First-principles data

Crystal; Case; Theory; Remark; Work function shift ΔΦ on coating [eV]
pristine (110) facet of W; ordered monolayer of the thiol C10H5F17S (R-SH → RS* + ½ H2, R = 1H,1H,2H,2H-perfluorodecyl), coverage 2.36 molecules nm⁻², 1 per surface cell; rev-vdW-DF2; "this kind of calculation missed its lab check; such changes were mostly too negative"; -0.25